We ran PBEsol on PSb2Y3 [Immm, no. 71] and found that its mean distance from P to its 6 nearest neighbours is 2.881 Å.